First-principles data

C3NH5I, freestanding sheet, keeping the C3NH5Br lattice
functional: r2SCAN
electron affinity: 2.80 eV

MoS7SeW3, freestanding sheet
functional: HSE06
remark: doubtful
electron affinity: 3.80 eV

BiSb3SeTe5, freestanding sheet, uniaxially strained in-plane by +2%, normal to a shortest lattice vector
functional: PBEsol
remark: doubtful
electron affinity: 4.45 eV

SeTeW, freestanding sheet
functional: rSCAN
remark: doubtful
electron affinity: 3.40 eV

titanium disulphide (TiS2), freestanding sheet
functional: r2SCAN
electron affinity: 5.75 eV

aluminium monoselenide (AlSe), freestanding sheet, under an in-plane biaxial strain of +1%
functional: rev-vdW-DF2
electron affinity: 4.05 eV

diantimony trisulfide (Sb2S3), freestanding sheet, uniaxial strain of -0.8% parallel to the shortest primitive vector
functional: PBEsol
electron affinity: 4.19 eV

SbScSeTe2, freestanding sheet
functional: r2SCAN
remark: doubtful
electron affinity: 4.70 eV

CdBr2, sheet, -1% uniaxial strain in its plane, at right angles to a shortest lattice vector
functional: HSE06
electron affinity: 3.68 eV

indium(II) telluride (InTe), freestanding sheet, keeping the InSe lattice
functional: revTPSS
electron affinity: 3.68 eV

InSbSnTe4, freestanding sheet
functional: HSEsol
remark: doubtful
electron affinity: 4.88 eV

indium tribromide (InBr3), freestanding sheet
functional: HSEsol
electron affinity: 4.06 eV

As4S3Te3, sheet, +1.5% biaxial strain in its plane
functional: LDA
remark: doubtful
electron affinity: 5.05 eV

ordered W0.5Mo0.5O3, freestanding sheet, under an in-plane biaxial strain of +1%
functional: r2SCAN
remark: doubtful
electron affinity: 7.46 eV

ordered ZrS1.5Se0.5, freestanding sheet
functional: PBEsol
electron affinity: 5.35 eV

ScGeBiTe4, sheet, +1% biaxial strain in its plane
functional: HSEsol
remark: doubtful
electron affinity: 5.08 eV

ordered GaTe0.5Se0.5, freestanding sheet
functional: HSE06
remark: doubtful
electron affinity: 3.89 eV

ordered Hf0.8Zr0.2Se2, freestanding sheet, under an in-plane biaxial strain of +0.75%
functional: HSE06
electron affinity: 4.81 eV

ordered AlTe0.5Se0.5, freestanding sheet
functional: r2SCAN
remark: doubtful
electron affinity: 3.70 eV

HfO2, sheet
functional: HSE06@PBE
electron affinity: 2.29 eV

GaInSSe, freestanding sheet, under an in-plane biaxial strain of +0.75%
functional: WC
electron affinity: 3.69 eV

B3GaN2P2, freestanding sheet, uniaxially strained in-plane by +1%, normal to a shortest lattice vector
functional: HSEsol
remark: doubtful
electron affinity: 3.28 eV

copper dichloride (CuCl2), freestanding sheet, uniaxially strained in-plane by -2.4%, normal to a shortest lattice vector
functional: PBEsol
electron affinity: 6.35 eV

GST-124 (GeSb2Te4), freestanding sheet, uniaxially strained by +2% along a shortest lattice vector, transverse dimensions unchanged
functional: LDA
remark: doubtful
electron affinity: 5.10 eV